{"compound": "RbGeH3", "space_group": "P21/m", "method": "r2SCAN", "mass density [g/cm^3]": 2.83, "energy relative to competing phases [meV atom⁻¹]": -36, "E_coh [eV/atom]": 2.52}
{"compound": "ScZr2Ga2", "space_group": "P4/mbm", "method": "r2SCAN", "mass density [g/cm^3]": 6.08, "energy relative to competing phases [meV atom⁻¹]": 9, "E_coh [eV/atom]": 4.84, "D(E_F) [per eV per atom]": 0.80}
{"compound": "LaRh3Si2", "space_group": "P6/mmm", "method": "r2SCAN", "mass density [g/cm^3]": 8.40, "energy relative to competing phases [meV atom⁻¹]": 44, "E_coh [eV/atom]": 6.01, "D(E_F) [per eV per atom]": 0.23}
{"compound": "BaPd2Al2", "space_group": "P4/nmm", "method": "PBEsol", "mass density [g/cm^3]": 6.47, "D(E_F) [per eV per atom]": 0.58}
{"compound": "CaTlBi", "space_group": "F-43m", "method": "r2SCAN", "mass density [g/cm^3]": 7.24, "energy relative to competing phases [meV atom⁻¹]": 182, "E_coh [eV/atom]": 2.59}
{"compound": "NaPH2", "space_group": "Imm2", "method": "r2SCAN", "mass density [g/cm^3]": 1.51, "energy relative to competing phases [meV atom⁻¹]": 20, "E_coh [eV/atom]": 2.53}
{"compound": "NaLi2AlAs2", "space_group": "I-42d", "method": "r2SCAN+rVV10", "mass density [g/cm^3]": 3.02, "energy relative to competing phases [meV atom⁻¹]": 40, "E_coh [eV/atom]": 3.09}
{"compound": "SrSn2F6", "space_group": "Cmcm", "method": "r2SCAN+rVV10", "mass density [g/cm^3]": 4.63, "E_coh [eV/atom]": 4.58}
{"compound": "Li3Pt2Bi2", "space_group": "I-42d", "method": "r2SCAN", "mass density [g/cm^3]": 10.55, "energy relative to competing phases [meV atom⁻¹]": -23, "E_coh [eV/atom]": 3.51, "D(E_F) [per eV per atom]": 0.41}
{"compound": "In3Bi2", "space_group": "P-3m1", "method": "rev-vdW-DF2", "mass density [g/cm^3]": 7.73, "D(E_F) [per eV per atom]": 0.41}
{"compound": "P2SBr2", "space_group": "P2/c", "method": "r2SCAN+D4", "mass density [g/cm^3]": 2.58, "energy relative to competing phases [meV atom⁻¹]": 51}
{"compound": "Li5Nb5W3O24", "space_group": "R3", "method": "r2SCAN", "mass density [g/cm^3]": 5.68, "E_coh [eV/atom]": 6.20}
{"compound": "Bi2ScAlO6", "space_group": "R3", "method": "r2SCAN", "mass density [g/cm^3]": 7.83, "energy relative to competing phases [meV atom⁻¹]": 48, "E_coh [eV/atom]": 5.32}
{"compound": "nitronium nitrate (N2O5)", "method": "r2SCAN+D4", "mass density [g/cm^3]": 2.21, "energy relative to competing phases [meV atom⁻¹]": 37, "lab value": "density 2.05 g/cm³ (hexagonal, 288 K)"}
{"compound": "KAsS2", "space_group": "C2/c", "method": "rev-vdW-DF2", "mass density [g/cm^3]": 2.67, "energy relative to competing phases [meV atom⁻¹]": 17}
{"compound": "TlOH·H2O", "space_group": "Pc", "method": "vdW-DF2", "mass density [g/cm^3]": 5.07}
{"compound": "Zr2PCl2", "space_group": "R-3m", "method": "optB86b-vdW", "mass density [g/cm^3]": 4.58, "energy relative to competing phases [meV atom⁻¹]": 63, "D(E_F) [per eV per atom]": 0.47}
{"compound": "AlICl4", "space_group": "C2/c", "method": "r2SCAN", "mass density [g/cm^3]": 2.78, "energy relative to competing phases [meV atom⁻¹]": 39, "E_coh [eV/atom]": 2.88}
{"compound": "NiMnPo2O6", "space_group": "R3", "method": "r2SCAN+U", "mass density [g/cm^3]": 7.88, "energy relative to competing phases [meV atom⁻¹]": 59}
{"compound": "SrMgIn6", "space_group": "Fm-3m", "method": "r2SCAN", "mass density [g/cm^3]": 6.33, "energy relative to competing phases [meV atom⁻¹]": 94, "E_coh [eV/atom]": 2.44, "D(E_F) [per eV per atom]": 0.44}
{"compound": "Os2Pt", "space_group": "P-3m1", "method": "r2SCAN", "mass density [g/cm^3]": 22.07, "energy relative to competing phases [meV atom⁻¹]": 9, "E_coh [eV/atom]": 7.30, "D(E_F) [per eV per atom]": 0.80}
{"compound": "Ho2ZnTiO6", "space_group": "P21/c", "method": "PBEsol", "mass density [g/cm^3]": 8.02}
{"compound": "Pb2CdO2Cl2", "space_group": "C2/m", "method": "rev-vdW-DF2", "mass density [g/cm^3]": 6.83}
{"compound": "Si2CN2H2", "space_group": "Aea2", "method": "r2SCAN+D4", "mass density [g/cm^3]": 2.59}
{"compound": "CaThNb2O8", "space_group": "C2", "method": "r2SCAN", "mass density [g/cm^3]": 6.22, "energy relative to competing phases [meV atom⁻¹]": 1, "E_coh [eV/atom]": 7.03, "lab value": "CaThNb2O8 (monoclinic, C2/c): density 6.18 g/cm³ (powder)"}
{"compound": "LuOCl", "space_group": "P4/nmm", "method": "optB86b-vdW", "mass density [g/cm^3]": 7.87, "energy relative to competing phases [meV atom⁻¹]": 49}
{"compound": "CsBr3", "space_group": "Pnma", "system": "no spin", "method": "r2SCAN+rVV10", "mass density [g/cm^3]": 4.08, "E_coh [eV/atom]": 2.41}
{"compound": "In3Te4", "space_group": "R-3m", "method": "r2SCAN+rVV10", "mass density [g/cm^3]": 6.55, "energy relative to competing phases [meV atom⁻¹]": 23, "E_coh [eV/atom]": 2.97, "D(E_F) [per eV per atom]": 0.18}
{"compound": "LuBr3", "space_group": "R-3", "method": "optB86b-vdW", "mass density [g/cm^3]": 5.29, "lab value": "density 5.17 g/cm³ (given as specific gravity)"}
{"compound": "SrYS2", "space_group": "P4/nmm", "method": "PBE", "mass density [g/cm^3]": 4.15, "energy relative to competing phases [meV atom⁻¹]": 58, "E_coh [eV/atom]": 5.02, "D(E_F) [per eV per atom]": 0.28}
{"compound": "BaSnS2", "space_group": "Pmn21", "method": "r2SCAN+rVV10", "mass density [g/cm^3]": 4.67, "energy relative to competing phases [meV atom⁻¹]": 106, "E_coh [eV/atom]": 4.39, "lab value": "BaSnS2 (orthorhombic): density 4.612 g/cm³ (calculated from X-ray cell)"}
{"compound": "MgZnSbN3", "space_group": "P21", "method": "r2SCAN+rVV10", "mass density [g/cm^3]": 5.35, "energy relative to competing phases [meV atom⁻¹]": 17, "E_coh [eV/atom]": 3.75}